1. LaSc5Zn4(101) surface (space group P4/mmm), 6.5 Å thin film: DFT (r2SCAN) density of states within about 0.2 eV of the Fermi energy 1.086 states/eV per atom
2. BaSr3Hf2Se8 (space group Pm): MACE-MPA-0+D3(BJ) (machine-learned potential) highest Gamma-point phonon wavenumber of the calculated cell 257.1 cm-1
3. VRh (space group P4/mmm): vdW-DF calculated electronic band gap 0.00 eV
4. Na2CdSiSe2S2 (space group C2): DFT (r2SCAN) calculated electronic band gap 2.60 eV
5. B20 CoSi, cadmium at the silicon position (CdSi), substitution level 1/16: DFT (r2SCAN) substitution energy E_sub 2.99 eV
6. Pd3S2(10-11) surface (space group R32), 13.1 Å thin film: PET-MAD-S 1.6 (machine-learned potential) surface formation energy 0.57 J/m²
7. HfZrTi2Sn2S12 (space group P1): PET-OMat-S+D3(BJ) (machine-learned potential) incompressibility 40 GPa
8. Ti2Mo5 (space group R-3m): hybrid DFT (HSE06) density of states within about 0.4 eV of the Fermi energy 0.673 states/eV per atom
9. NbNiAs(001) surface (space group Pnma), 14.4 Å thin film: DFT (r2SCAN) surface formation energy 1.83 J/m²
10. La2GeMoO8 (space group I-4), neutral oxygen vacancy (VO) (next to 1 Ge), pure-element reservoirs, 24-atom supercell: DFT (r2SCAN) E_f 4.29 eV
11. Mg2Pd4Sn3(110) surface (space group C2/m), 7.8 Å thin film: HSE12 density of states within about 0.2 eV of the Fermi energy 0.310 states/eV per atom
12. LuBiO3(100) surface (space group Pnma), 12.2 Å thin film: GAM ionisation energy 5.40 eV
13. GdAg2 (space group I4/mmm), (101) surface, 13.7 Å film: DFT (PBEsol) density of states within about 0.2 eV of the Fermi energy 0.968 states/eV per atom, spin polarization near EF -42.54 %, largest local magnetic moment (spin contribution) 7.022 Bohr magnetons
14. Ti4Nb2Mo, (001) film, about 12 Å thick ({11-20} on the underlying hexagonal axes), with V for the outermost Nb: DFT (r2SCAN) electron work function 4.08 eV
15. VNiGe(001) surface (space group Pnma), 3.5 Å thin film: DFT (r2SCAN) mean nearest-neighbor separation 2.322 Å, slab thickness between the outermost nuclei 2.468 Å, shortest interatomic distance 2.294 Å
16. Hf2PSe (space group R3m): DFT (r2SCAN) density of states within about 0.2 eV of the Fermi energy 0.559 states/eV per atom, Fermi velocity averaged over the Fermi surface 4.978 10⁵ m/s